Computed values

According to r2SCAN, Sb substituting for Te in Hg3Se2Te [Pmm2] (1 in 4) has a unit cell dimension a of 4.375 Å, a b lattice parameter of 13.41 Å, a c-axis lattice parameter of 6.409 Å, a mean distance between the dopant and its 4 nearest neighbours of 2.727 Å and a change in average atomic volume of -0.454 %.

According to r2SCAN, the cadmium mercury sulfide CdHg$_{2}$S$_{3}$ [I-4m2] has a unit cell dimension a of 4.186 Å and a c-axis lattice parameter of 17.68 Å.